In<sub>2</sub>S<sub>3</sub>, Br on the S site (site 3 of 3) in a sheet, 1 in 12
functional: hybrid DFT (HSE06)
remark: doubtful
total spin magnetic moment of the cell: 0.000 μ_B
maximum spin magnetic moment on a single atom: 0.000 μ_B

Al<sub>2</sub>Ru (space group #139), Ni on the Al site, 1 in 18
functional: DFT (PBEsol)
remark: doubtful
total spin magnetic moment of the cell: 0.106 μ_B
maximum spin magnetic moment on a single atom: 0.047 μ_B

SiS<sub>2</sub> (space group #14), Bi on the Si site, 1 in 12
functional: r2SCAN+D3(BJ)
total spin magnetic moment of the cell: 1 μ_B
maximum spin magnetic moment on a single atom: 0.214 μ_B

BiB<sub>2</sub>O<sub>4</sub>F (space group #145), Ge on the B site (next to 1 F and 3 O), 1 in 6
functional: DFT (PBEsol)
remark: doubtful: the cell isn't fully relaxed
total spin magnetic moment of the cell: 1 μ_B
maximum spin magnetic moment on a single atom: 0.143 μ_B

AgCs<sub>2</sub>Cl (space group #63), neutral Cl vacancy, 40-atom cell
functional: DFT (PBEsol)
total spin magnetic moment of the cell: 0.960 μ_B
maximum spin magnetic moment on a single atom: 0.026 μ_B

NaCuTiS3 (space group Pnma), Ni substituting for Cu, 1 in 8
functional: vdW-DF2
remark: doubtful
total spin magnetic moment of the cell: 0.274 μ_B
maximum spin magnetic moment on a single atom: 0.176 μ_B

Sn<sub>3</sub>GeSi<sub>2</sub>N<sub>8</sub> (space group #160), neutral antisite Si on the N sublattice (next to 1 Ge), 28-atom cell
functional: PBE0
remark: doubtful
total spin magnetic moment of the cell: 1 μ_B
maximum spin magnetic moment on a single atom: 0.166 μ_B

wolframite-type MoNiO<sub>4</sub>, Nb on the Mo site, 1 in 4
functional: Hartree-Fock
total spin magnetic moment of the cell: 7 μ_B
maximum spin magnetic moment on a single atom: 1.871 μ_B

chalcopyrite AlCuTe<sub>2</sub>, Fe on the Cu site, 1 in 8
functional: r2SCAN+rVV10
total spin magnetic moment of the cell: 3 μ_B
maximum spin magnetic moment on a single atom: 2.799 μ_B

trirutile Ta<sub>2</sub>ZnO<sub>6</sub>, Mn on the Ta site, 1 in 8
functional: DFT (r2SCAN)
remark: doubtful: the moment doesn't fit the electron count, so bands are partly filled on this k-mesh
total spin magnetic moment of the cell: 2.866 μ_B
maximum spin magnetic moment on a single atom: 2.761 μ_B

Ba3ZrFe2O9 (space group P-3m1), S substituting for O (next to 2 Fe), 3.7% S
functional: GAM
total spin magnetic moment of the cell: 24 μ_B

triclinic NbBiO<sub>4</sub>, Ir on the Nb site (site 1 of 2), 1 in 4
functional: DFT (PBEsol)
remark: doubtful: the moment doesn't fit the electron count, so bands are partly filled on this k-mesh
total spin magnetic moment of the cell: 1.38 μ_B
maximum spin magnetic moment on a single atom: 0.539 μ_B

t-ZrO<sub>2</sub>, Re on the Zr site, 1 in 16
functional: DFT (PBEsol)
total spin magnetic moment of the cell: 1 μ_B

Zn<sub>5</sub>Cd<sub>3</sub>Se<sub>4</sub>Te<sub>4</sub> (space group #160), Br on the Se site (site 2 of 4), 25% Br
functional: vdW-DF-cx
remark: doubtful
total spin magnetic moment of the cell: 0.122 μ_B
maximum spin magnetic moment on a single atom: 0.060 μ_B

cristobalite SiO<sub>2</sub> (space group #92), Fe on the Si site, 6.25% Fe
functional: DFT (PBEsol)
total spin magnetic moment of the cell: 4 μ_B
maximum spin magnetic moment on a single atom: 2.881 μ_B

Ba2LaRuO6 (space group R-3), Sc substituting for Ba, 1 in 6
functional: DFT (r2SCAN)
remark: not the ground state
total spin magnetic moment of the cell: 8 μ_B
maximum spin magnetic moment on a single atom: 1.698 μ_B

ordered W<sub>0.25</sub>Mo<sub>0.75</sub>Se<sub>2</sub> (space group #187), Sb on the W site, 1 in 4
functional: MGGAC
total spin magnetic moment of the cell: 1.005 μ_B
maximum spin magnetic moment on a single atom: 0.243 μ_B

Mg<sub>6</sub>S<sub>5</sub>Se (space group #12), As on the Se site, 1 in 6
functional: SCAN+rVV10
total spin magnetic moment of the cell: 1.001 μ_B
maximum spin magnetic moment on a single atom: 0.307 μ_B

Ca2MgO3 (space group P-3m1), Ga substituting for Mg, 1 in 4
functional: r2SCAN+rVV10
total spin magnetic moment of the cell: 0.987 μ_B
maximum spin magnetic moment on a single atom: 0.310 μ_B

HInO<sub>2</sub> (space group #198), neutral H vacancy, 64-atom cell
functional: DFT (PBEsol)
total spin magnetic moment of the cell: 1 μ_B
maximum spin magnetic moment on a single atom: 0.481 μ_B

K2AcLaS4 (space group P2/m), neutral Ac vacancy, 32-atom cell
functional: DFT (PBEsol)
total spin magnetic moment of the cell: 3 μ_B
maximum spin magnetic moment on a single atom: 0.356 μ_B

Al<sub>4</sub>CO<sub>4</sub> (space group #36), Pd on the Al site (site 2 of 3), 1 in 24
functional: mTASK
total spin magnetic moment of the cell: 0.998 μ_B
maximum spin magnetic moment on a single atom: 0.580 μ_B

LiF2H (space group R-3m), neutral F vacancy, 32-atom cell
functional: MS2
total spin magnetic moment of the cell: 1 μ_B
maximum spin magnetic moment on a single atom: 0.220 μ_B

MnB2TiO6 (space group R-3), neutral Li interstitial, 40-atom cell
functional: DFT (PBEsol)
total spin magnetic moment of the cell: 21 μ_B
maximum spin magnetic moment on a single atom: 4.212 μ_B